DFT results

Compound & Space group & Method & Remark & Lowest optical phonon at the zone centre (negative if imaginary) [cm⁻¹] \\
\hline
Mg$_{2}$Zn$_{3}$S$_{4}$Te & R3m, No. 160 & MACE-MPA-0+D3(BJ) (machine-learned potential) & - & 12.03 \\
SrAuAg$_{2}$ & R3m, No. 160 & PET-OMat-S (machine-learned potential) & - & 45.16 \\
CaAu$_{2}$Al & Pnma, No. 62 & PBEsol & - & -25.66 \\
Ca$_{2}$O$_{2}$Cl$_{3}$ & C2/m, No. 12 & MACE-MPA-0 (machine-learned potential) & doubtful: it relaxed to a cell whose proportions differ from the given one's by over 8% & 77.76 \\
ZrPd$_{2}$Si$_{2}$ & Cmc2$_{1}$, No. 36 & PBEsol & - & 87.11 \\
LaYAgCu & P4mm, No. 99 & PBEsol & - & 69.76 \\
HfSnGe2O8 & Cmmm & PBEsol & - & 83.23 \\
Al$_{2}$GeTe & I$\bar{4}$2d, No. 122 & PBEsol & - & 65.92 \\
SrAuCuSi$_{2}$ & I$\bar{4}$m2, No. 119 & PBEsol & - & 71.22 \\
Ga5N2PAs2 & R3m & PBEsol & - & 45.58 \\
BaAu$_{2}$InSn & I$\bar{4}$m2, No. 119 & PET-OMat-S (machine-learned potential) & - & 41.78 \\
MgSc6Ir5 & Immm & PBEsol & - & 83.01 \\
MnPt$_{2}$Al & P4/mmm, No. 123 & r2SCAN & not the ground state & 74.20 \\
WRu$_{2}$Si & P4/mmm, No. 123 & MACE-MPA-0 (machine-learned potential) & - & 93.93 \\
Sc$_{3}$Ir$_{2}$Co & P$\bar{3}$m1, No. 164 & PBEsol & - & 70.63 \\
YHfCoAs$_{2}$ & P6$_{3}$mc, No. 186 & PBEsol & - & 63.27 \\
ScZnSn & Pnma & PET-MAD-S 1.6 (machine-learned potential) & - & 58.94 \\
Co$_{2}$AlSi & P4/mmm, No. 123 & PBEsol & - & 165.8 \\
Y2AsSb & P63/mmc & PET-MAD-S 1.6 (machine-learned potential) & - & 66.66 \\
BaRhIrSn2 & I-4m2 & PBEsol & - & 80.50 \\
YFeGe$_{2}$ & R$\bar{3}$m, No. 166 & r2SCAN & not the ground state; doubtful & 151.1 \\
Zr$_{2}$TiSnTe$_{8}$ & P2/m, No. 10 & rVV10 & - & 35.20 \\
Ti$_{3}$ZnAl & Cmcm, No. 63 & PET-OMat-S (machine-learned potential) & - & 119.4 \\
NbRhAl$_{2}$ & P4/mmm, No. 123 & PET-OMAD-S (machine-learned potential) & - & 139.2 \\